Task: estimate the HSE06 result for a V_Si-Sc_Si pair in 4H-carborundum (on the quasi-cubic site of Si and the quasi-cubic site of Si, net spin 2 μB at charge -1 and 3 μB at charge -2, in a metastable form at charge -2) (remark: the same atoms are lower as another defect; the spin is unsure; a lower electronic state was found; the pair isn't bound at some charges; such energies were too low in their lab check).
Answer: optical ionization energy (vertical) for electron detrapping from charge -2 1.67 eV and vertical emission energy for radiative capture of a hole by the defect in charge state -2 1.48 eV

Q: What does HISS give for W on Hf's site next to a vacancy of O in monoclinic HfO2 (P21/c) (on the O site with 3 Hf neighbours at a mean 2.08 Å, net spin 2 μB at charge -2 and 1 μB at charge -3) (remark: the spin is unsure; such values missed their lab check)?
A: The optical ionization energy (vertical) for electron detrapping from charge -3 is 1.59 eV.

Task: estimate the r²SCAN result for F on O's site next to a vacancy of O in alpha-Al2O3 (R-3c) (net spin 1 μB at charge 0 and 0 μB at charge -1) (remark: such energies were too low in their lab check).
Answer: optical ionization energy (vertical) for electron detrapping from charge -1 2.08 eV and vertical emission energy for radiative capture of a hole by the defect in charge state -1 5.07 eV

Q: What does r²SCAN give for Tc_Sn in rutile tin(IV) oxide (#136) (net spin 2 μB at charge +1 and 3 μB at charge 0) (remark: such energies were too low in their lab check)?
A: The optical ionization energy (vertical) for electron detrapping from charge 0 is 1.53 eV, the vertical emission energy for radiative capture of a hole by the defect in charge state 0 is 0.25 eV and the E_opt (vertical), hole photoionization to the valence band from charge +1 is 1.73 eV.

Task: estimate the DD-r2SCAN result for Pd_Zr in baddeleyite (zirconium(IV) oxide) (net spin 2 μB at charge +2 and 1 μB at charge +1, in a metastable form at charge +2) (remark: the same atoms are lower as another defect; the host also self-traps holes; such values missed their lab check).
Answer: E_opt (vertical), hole photoionization to the valence band from charge +2 1.97 eV

Q: What does r²SCAN give for a C_i-N_Si pair in elemental silicon (Si) (net spin 1 μB at charge 0 and 0 μB at charge -1) (remark: such energies were too low in their lab check)?
A: The optical ionization energy (vertical) for electron detrapping from charge -1 is 0.20 eV and the vertical emission energy for radiative capture of a hole by the defect in charge state -1 is 0.57 eV.

Task: estimate the HSE06 result for a V_N-P_N pair in gallium mononitride (GaN) (net spin 1 μB at charge 0 and 0 μB at charge -1) (remark: such energies were too low in their lab check).
Answer: optical ionization energy (vertical) for electron detrapping from charge -1 1.07 eV and vertical emission energy for radiative capture of a hole by the defect in charge state -1 2.14 eV

Q: What does r²SCAN give for a Zr_Si-Ge_Si pair in α-quartz silicon(IV) oxide (net spin 0 μB at charge 0 and 1 μB at charge -1) (remark: the same atoms are lower as another defect; the pair isn't bound at some charges; such energies were too low in their lab check)?
A: The optical ionization energy (vertical) for electron detrapping from charge -1 is 3.80 eV and the vertical emission energy for radiative capture of a hole by the defect in charge state -1 is 2.81 eV.

Q: What does r²SCAN give for V_Se in zinc monoselenide (ZnSe) (net spin 0 μB at charge +2 and 1 μB at charge +1) (remark: one charge is never the lowest (negative U); such energies were too low in their lab check)?
A: The optical ionization energy (vertical) for electron detrapping from charge +1 is 1.38 eV and the vertical emission energy for radiative capture of a hole by the defect in charge state +1 is 0.49 eV.

Task: estimate the r²SCAN result for P_Al in aluminium nitride (AlN) (net spin 0 μB at charge 0 and 1 μB at charge -1) (remark: one charge is never the lowest (negative U); such energies were too low in their lab check).
Answer: optical ionization energy (vertical) for electron detrapping from charge -1 2.50 eV and vertical emission energy for radiative capture of a hole by the defect in charge state -1 2.41 eV

Task: estimate the HSE06 result for Au_Ga in beta-gallium sesquioxide (#12) (on the Ga site with 6 O neighbours at a mean 2.00 Å, net spin 1 μB at charge -1 and 0 μB at charge -2) (remark: it has rearranged away from the named sites; a lower electronic state was found; such energies were too low in their lab check).
Answer: optical ionization energy (vertical) for electron detrapping from charge -2 2.24 eV

Q: What does HISS give for Se_O in bixbyite diindium trioxide (#206) (net spin 0 μB at charge +4 and 1 μB at charge +3) (remark: it has rearranged away from the named sites; one charge is never the lowest (negative U); such values missed their lab check)?
A: The optical ionization energy (vertical) for electron detrapping from charge +3 is 3.36 eV.